Simulation summary

monoclinic Ca2MgN2 in C2/m by DFT-r2SCAN -> lowest optical phonon at the zone centre (negative if imaginary) 147.7 cm⁻¹
monoclinic ordered Sr0.5Ca0.5AlSiO4F in C2, -2.25% equibiaxial strain in (010) by DFT-PBEsol -> lowest optical phonon at the zone centre (negative if imaginary) 66.91 cm⁻¹, mean electronic relative permittivity 3.003, long-wavelength refractive index (mean over directions) 1.733
NaAgSe in P63/mmc by DFT-HSE06 -> computed smallest direct gap 0.648 eV
monoclinic Al2S3 in C2/m by DFT (LDA) -> computed band gap 2.01 eV [experiment: Al2S3 (P61): band gap 4.1 eV]
tetragonal ScZnIn2 in P4/mmm by optB86b-vdW -> volume 20.2 Å³ per atom
monoclinic ordered Cd0.75Zn0.25Se0.75Te0.25 in Cm, uniaxial [100] strain of +1.5% by DFT-PBEsol -> energy relative to the unstrained cell 0.942 meV/atom, uniaxial stress, positive in tension 0.724 GPa
trigonal In3Al3Sb5As in P3m1 by BEEF-vdW (remark: doubtful: it includes the strain energy of another functional's geometry) -> formation energy -0.12 eV per atom
trigonal Cu3PO4 in P-3m1 by HISS+SOC -> computed smallest direct gap 3.095 eV
cubic BaF2 in Fm-3m, +1.6% equibiaxial strain in (110), other strain components zero by DFT-r2SCAN -> mean distance to the nearest neighbour 2.699 Å, shortest distance from Ba to its first shell of neighbours 2.699 Å, longest distance from Ba to its first shell of neighbours 2.716 Å
monoclinic ordered AgGaS0.5Se1.5 in C2 by DFT-r2SCAN -> volume 23.9 Å³ per atom
monoclinic NaAlSe2 in C2 by DFT-r2SCAN -> static dielectric constant 4.5
rhombohedral HfZrGeP in R3m by DFT-HSE06 -> computed band gap 0.00 eV
Sr2CN2O in R-3m by DFT-PBEsol -> mean electron effective mass 0.76 electron masses
LaNiAl3 in I4mm by optB88-vdW -> density of states within about 0.2 eV of the Fermi level 0.574 states/eV per atom
cubic C in Fd-3m, uniaxial [110] strain of -1% by DD-RSH-CAM -> computed band gap 5.58 eV [experiment: unstrained C (diamond, Fd-3m): band gap 5.5 eV (bulk)]
tetragonal Pd6Au2CdAg3 in I4mm by SevenNet-0 (machine-learned potential) -> formation energy -0.13 eV per atom